Calculated properties

| crystal | space group | system | functional | remark | result |
|---|---|---|---|---|---|
| cesium magnesium bromide | P63/mmc | Br(i)[0] defect, 30-atom simulation cell | DFT (PBEsol) | - | net spin moment of the cell 1 μB; largest spin moment on one atom 0.337 μB |
| YWN3 | C2/c | (001) surface, 8.7 Å film | r2SCAN meta-GGA | - | mean distance to the nearest neighbour 1.926 Å; distance between the film's outermost nuclei 7.790 Å; shortest distance between two atoms 1.783 Å |
| CuPt6Fe | P4/mmm | Zn(Cu) defect, sublattice concentration 1/4 | DFT (PBEsol) | - | lattice constant a 3.859 Å; lattice constant c 7.673 Å; mean distance from the doped site to its 12 nearest neighbours 2.736 Å; change in volume per atom 0.328 % |
| tetragonal calcium disilicide | - | Hf(Ca) defect, sublattice concentration 1/10 | mBEEF | doubtful: it includes the strain energy of another functional's geometry | substitution energy 1.15 eV |
| TiLi2N2 | P-3m1 | (11-20)-oriented surface, 4.6-Å-thick slab | HSE12s | - | ionization energy 4.38 eV |
| ZnCu4Hf | F-43m | V(Hf)[0] defect, 24-atom cell, chemical potentials of the pure elements | HSE06 hybrid DFT | doubtful: it includes the strain energy of another functional's geometry | formation energy 2.37 eV |
| InGaAl4P6 | P1 | - | GFN1-xTB (tight binding) | - | longitudinal speed of sound in a polycrystal 6.274 km/s; transverse speed of sound in a polycrystal 3.429 km/s; elastic Debye temperature 404.4 K |
| HgC4N2H4Br2 | C2/m | V(H)[0] defect, 26-atom simulation cell | HSE06+D3 | - | calculated widest gap near the Fermi level 2.827 eV; calculated gap between filled and empty levels 2.827 eV; net spin moment of the cell 1 μB; largest spin moment on one atom 0.445 μB |
| HfZr2 | P6/mmm | (10-10) surface, 4.3 Å film | DFT (PBEsol) | - | work function 3.53 eV |
| AgSi2Bi2As | Cc | - | r2SCAN meta-GGA | - | density of states within about 0.4 eV of the Fermi level 0.229 states/eV per atom; energy of mixing from AgSi2As3 and AgSi2Bi3 in the Cc structure 47.88 meV/atom |
| SrCa5Se6 | C2/m | (010) surface, 12.6 Å film | PET-OMat-S+D3(BJ) (machine-learned potential) | - | surface energy 1.05 J/m² |
| ordered MoVS2.5Te1.5 | Cm | Se(Te) defect (site 3 of 3), sublattice concentration 1/6 | rVV10 | - | substitution energy -0.80 eV |
| ordered AlP0.75As0.25 | P3m1 | - | DFT (PBEsol) | - | elastic constant C13 43.24 GPa; elastic constant C33 165.1 GPa; elastic constant C44 34.35 GPa; Poisson's ratio (Hill average) 0.282; Vickers hardness (empirical estimate) 6.397 GPa; longitudinal speed of sound in a polycrystal 7.161 km/s |
| Ba3Bi2 | P-3m1 | - | r2SCAN meta-GGA | - | volume 47.3 Å³ per atom |
| Ti3Mo13 | Amm2 | V substituting for Mo (site 6 of 7), 1 in 26 | SevenNet-l3i5 (machine-learned potential) | - | substitution energy 0.03 eV |
| alpha-arsenic triselenide | - | Cl(Se) defect (site 1 of 3), sublattice concentration 1/24 | optPBE-vdW | - | substitution energy 0.05 eV |
| SrBa2Cl6 | Immm | (110)-oriented surface, 8.2-Å-thick slab | optB86b-vdW | - | electron affinity 2.13 eV |
| Ge5SSe3Te | R3m | - | r2SCAN meta-GGA | - | volume 24.0 Å³ per atom |
| Cd3Zn4O7 | R3m | neutral Zn vacancy (site 3 of 4), 42-atom cell | GAM | - | net spin moment of the cell 1.995 μB; largest spin moment on one atom 0.347 μB |
| ordered PbS0.6Te0.4 | R-3m | - | MACE-MPA-0 (machine-learned potential) | - | volume 30.4 Å³ per atom |
| Al9NbTa2 | I4/mmm | - | DFT (PBEsol) | - | density of states within about 0.4 eV of the Fermi level 0.182 states/eV per atom |
| Al5InN3P3 | P3m1 | N(i)[0] defect, 48-atom simulation cell | r2SCAN meta-GGA | - | largest shift of a host atom 1.746 Å |
| SrCuSn2 | Cmcm | (001) surface, 4.5 Å film | DFT (PBEsol) | - | calculated band gap 0.00 eV |
| InScY2Na4Se8 | C2/m | - | r2SCAN meta-GGA | - | formation energy -1.70 eV per atom |